Computed values

Sc3PtMn2 in P4/mmm by hybrid DFT (HSE06) → formation energy -0.52 eV per atom
Sr3ScPt4 in P4/mmm by DFT (r2SCAN) → formation energy -0.91 eV per atom
Pd8CuAg in P4/m by MACE-MPA-0 (machine-learned potential) → formation energy -0.02 eV per atom
MgZrTe2 in P6_3/mmc by mBEEF → formation energy -0.87 eV per atom
Pd2AgCu3 in I4/mmm, I4/mmm atomic arrangement with 56% mixed pairs by hybrid DFT (HSE06) (remark: doubtful: it includes the strain energy of another functional's geometry) → formation energy -0.16 eV per atom
Nb3SbO8F4 in Pmm2 by DFT-PBEsol → formation energy -2.58 eV per atom
TiV2Fe in Immm by RPA@r2SCAN → formation energy -0.15 eV per atom
Li2TaO3 in C2/m, C2/m site ordering by SCAN+rVV10 (remark: doubtful: it includes the strain energy of another functional's geometry) → formation energy -2.64 eV per atom
CuGaSeS in P-4 by PET-MAD-S 1.6 (machine-learned potential) → formation energy -0.65 eV per atom
BiCrF6 in R-3 by DFT (r2SCAN) (remark: doubtful: it relaxed to a cell whose proportions differ from the given one's by over 8%) → formation energy -2.81 eV per atom
Lu2Sc3Ga2N7 in I4mm by DFT (r2SCAN) → formation energy -1.51 eV per atom
Bi2CN2O2 in P-3m1 by DFT (r2SCAN) → formation energy -0.56 eV per atom